Task: estimate the HISS result for a C dangling bond (backed by three Si, a C adatom on the hollow site) near the interface of SiO2 on the polar faces of 4H-SiC (model 4) (0.4 Å into the amorphous SiO2 from interface 1, the Si face, (0001), of 4H-SiC against SiO2) (remark: one site in one model; the same calculation in HSE06 missed its lab check).
Answer: U_eff = E(q+1) + E(q−1) − 2E(q) at q = 0 2.24 eV

Task: estimate the DD-PBE0 result for an interstitial O$_{2}$ molecule in a-InZnO with In:Zn = 1:1 (at a void-edge site hosting molecular O$_{2}$ (S = 1) at q = 0, neither O coordinated to a metal) (remark: a learned potential made the glass; not checked against measurements, and a related check on crystals missed; one site in one model).
Answer: correlation energy U 0.49 eV

Q: What does HISS give for an O dangling bond (backed by two Hf) near the interface of amorphous HfO$_{2}$ on monolayer WS$_{2}$ (in the amorphous HfO$_{2}$, 1.2 Å away from interface 1) (remark: one site in one model; the same calculation in HSE06 missed its lab check)?
A: The U_eff = E(q+1) + E(q−1) − 2E(q) at q = 0 is -0.41 eV.

Q: What does HSE06 give for a missing Si atom close to the Si$_{3}$N$_{4}$/Si(001) heterointerface (3.8 Å into the Si from interface 2, at a site bonded to 4 Si) (remark: one site in one model; includes a wider rearrangement of the stack; this method missed its lab check)?
A: The U_eff = E(q+1) + E(q−1) − 2E(q) at q = -1 is 0.59 eV.

Q: What does r2SCAN give for interstitial oxygen in low-density amorphous InGaZnO$_{4}$ (4.75 g/cm³) (at a site where it rests at charge 0 as a peroxide ion, with O bonded to Zn at 1.95 Å, In at 2.15 Å, and O bonded to Zn at 2.12 Å, In at 2.29 Å, In at 2.31 Å) (remark: a learned potential made the glass; not checked against measurements, and a related check on crystals missed; a single hole may be bound too weakly; one site in one model)?
A: The correlation energy U is -0.23 eV.

Q: What does r2SCAN give for the N_O defect in a-In-Ga-Zn-O with a cation ratio of In:Ga:Zn = 1:2:1 (oxygen site, nearest neighbors in the defect-free cell: Zn 1.99 Å, In 2.16 Å, Ga 2.18 Å, In 2.23 Å) (remark: a learned potential made the glass; not checked against measurements, and a related check on crystals missed; a single hole may be bound too weakly; one site in one model; the holes would rather be in the valence band)?
A: The correlation energy U is 1.60 eV.

Q: What does r2SCAN give for a Si dangling bond (backed by three Si) near the interface of HfO2/SiO2 on Si(001) (model 2) (0.8 Å into the silicon from its upper (001) interface with SiO$_{2}$ (interface 1)) (remark: one site in one model; the same calculation in HSE06 failed its lab check)?
A: The U_eff = E(q+1) + E(q−1) − 2E(q) at q = 0 is 0.62 eV.

Task: estimate the HISS result for an O vacancy near where Al$_{2}$O$_{3}$ meets the (0001) face of 4H-SiC (5.9 Å into amorphous Al$_{2}$O$_{3}$ from interface 1 (Si face, (0001), of 4H-SiC), site bonded to 3 Al) (remark: one site in one model; includes a wider rearrangement of the stack; not converged with the cell's size; a lower structure may be missing; the same calculation in HSE06 missed its lab check).
Answer: U_eff = E(q+1) + E(q−1) − 2E(q) at q = +1 -0.48 eV

Task: estimate the r2SCAN result for one N atom replacing one O atom in amorphous In-Ga oxide (In:Ga atomic ratio 1:2) (site: O, original bonds: O–Ga 1.86 Å, O–Ga 1.87 Å, O–Ga 2.06 Å) (remark: a learned potential made the glass; not checked against measurements, and a related check on crystals missed; a single hole may be bound too weakly; one site in one model).
Answer: correlation energy U 0.45 eV

Task: estimate the r2SCAN result for oxygen interstitial (O_i) in a-In-Ga-Zn-O with In:Ga:Zn = 10:1:1 (site with a peroxide local minimum at q = 0, O–cation distances 2.09 Å (In) and 2.24 Å (In) at one end, 2.06 Å (Zn) and 2.14 Å (In) at the other) (remark: a learned potential made the glass; not checked against measurements, and a related check on crystals missed; a single hole may be bound too weakly; one site in one model; a lower form of another sort isn't counted).
Answer: correlation energy U -0.50 eV

Task: estimate the HISS result for interstitial O in amorphous In-Zn oxide (In:Zn = 5:1) (at a site where it rests at charge 0 as a peroxide ion, with O bonded to In at 2.24 Å, In at 2.26 Å, In at 2.48 Å, and O bonded to Zn at 1.99 Å, In at 2.16 Å, In at 2.47 Å) (remark: a learned potential made the glass; not checked against measurements, and a related check on crystals missed; a single hole may be bound too weakly; one site in one model; a lower form of another sort isn't counted).
Answer: correlation energy U -1.48 eV

Task: estimate the HISS result for interstitial hydrogen close to the interface of o-Hf$_{0.5}$Zr$_{0.5}$O$_{2}$(100) with amorphous SiO$_{2}$ (4.0 Å into the orthorhombic Hf0.5Zr0.5O2 from interface 2, bonded to 1 O at charge +1, bonded to 2 Hf + 1 Zr at charge -1) (remark: one site in one model; the H stays a proton, with its electrons on the stack's own atoms; the same calculation in HSE06 missed its lab check).
Answer: U_eff = E(q+1) + E(q−1) − 2E(q) at q = 0 -2.09 eV

Q: What does TASK give for interstitial H near the interface of amorphous Al2O3 on amorphous InGa3Zn2O8 (0.6 Å into the amorphous Al2O3 from interface 1, bonded to 1 O at charge +1, bonded to 2 O at charge -1) (remark: one site in one model; the H stays a proton, with its electrons on the stack's own atoms; the same calculation in HSE06 missed its lab check)?
A: The U_eff = E(q+1) + E(q−1) − 2E(q) at q = 0 is -3.07 eV.

Task: estimate the HSE06 result for an interstitial O2 molecule in amorphous In-Ga oxide (In:Ga = 2:1) (at a site beside a void where it rests at charge 0 as a triplet O2 molecule, with O bonded to In at 2.60 Å, and O bonded to In at 2.54 Å) (remark: a learned potential made the glass; not checked against measurements, and a related check on crystals missed; one site in one model; includes a lasting rearrangement of the glass).
Answer: correlation energy U -0.17 eV

Q: What does HISS give for an O vacancy near the interface of amorphous SiO2 on amorphous InGaZnO4 (model 2) (4.4 Å into the amorphous SiO2 from interface 1, at a site bonded to 2 Si) (remark: one site in one model; a nearby site is lower; a lower state of another sort isn't counted; not converged with the cell's size; the same calculation in HSE06 missed its lab check)?
A: The U_eff = E(q+1) + E(q−1) − 2E(q) at q = +1 is -0.87 eV.

Q: What does HISS give for a Ge vacancy near the pseudomorphic Si$_{0.5}$Ge$_{0.5}$/Si(001) interface (2.1 angstroms inside the Si$_{0.5}$Ge$_{0.5}$ from interface 1, at a site with 2 Ge and 2 Si bonds) (remark: one site in one model; the same calculation in HSE06 missed its lab check)?
A: The U_eff = E(q+1) + E(q−1) − 2E(q) at q = -1 is 0.27 eV.